Computed values

Compound & Space group & System & Functional & Remark & E$_f$ [eV] \\
\hline
CaCu$_4$In intermetallic & F$\bar{4}$3m & neutral In on the Cu site (InCu), 24-atom supercell, referenced to the pure elements & PBEsol & - & 0.09 \\
IrAu$_2$Zn$_5$ intermetallic & C2/m & neutral Au vacancy (VAu), 32-atom supercell, referenced to the pure elements & HSE06 & doubtful: it includes the strain energy of another functional's geometry & 0.44 \\
Ca$_3$AsP$_2$ & P$\bar{6}$2m & neutral N interstitial (N$_\text{i}$), 36-atom supercell, referenced to the pure elements & MACE-MPA-0 (machine-learned potential) & - & 0.07 \\
Ba2In3Ga4Sn & P-4m2 & neutral Ga interstitial, 30-atom cell, from the pure elements & r2SCAN & doubtful & 1.69 \\
indium gallium aluminum nitride (InGa$_3$Al$_3$N$_7$) & R3m & neutral Ga vacancy (VGa) (site 1 of 3), 42-atom supercell, referenced to the pure elements & PBEsol & - & 7.26 \\
Ba3SrFe2O9 & P-3m1 & neutral O vacancy (6-fold site), 45-atom cell, from the pure elements & r2SCAN & not the ground state & 1.01 \\
strontium platinum gallium germanide (SrPt$_2$GaGe) & P4/nmm & neutral Ga interstitial (Ga$_\text{i}$), 30-atom supercell, referenced to the pure elements & r2SCAN & - & 1.30 \\
Ca$_2$Pt$_4$Zn$_3$Ga intermetallic & P$\bar{4}$m2 & neutral Zn vacancy (VZn) (4-fold site), 30-atom supercell, referenced to the pure elements & AM05 & doubtful: it includes the strain energy of another functional's geometry & 1.71 \\